Simulation summary

According to PBEsol, In2CS in R3m (+2% biaxial strain in the (0001) plane, other dimensions held) has a mean NN distance of 2.291 Å, a min. C–1NN distance of 2.163 Å and a maximum distance from C to its first-shell neighbors of 2.270 Å.
At the PET-MAD-S 1.6 (machine-learned potential) level, HfTa2NbC4 in I4/mmm shows a mean atomic volume of 11.4 Å^3/atom.
At the HSE06+D3(BJ) level, tetragonal AgAu2N in P4/mmm (biaxially strained by -0.5% in the (001) plane) (remark: doubtful: it includes the strain energy of another functional's geometry) shows an elastic strain energy of 0.656 meV per atom.
According to LDA, trigonal GaB2N2P in P3m1 (external pressure of 10 GPa) has a relative volume change of -4.280 %.